Simulation summary

Task: estimate the DFT (PBEsol) result for NaLi3I4 in No. 221.
Answer: average volume per atom 28 Å^3/atom